Simulation summary

Compound & Space group & Theory & G_VRH [GPa] & Young's modulus E in the Hill approximation [GPa] & Second-order elastic constant C11 [GPa] & Second-order elastic constant C12 [GPa] & Second-order elastic constant C13 [GPa] & Second-order elastic constant C33 [GPa] \\
\hline
KNaLiAs & R3m & PET-OMat-S (machine-learned potential) & 11.20 & 27.05 & 47.94 & 9.87 & 1.96 & 24.90 \\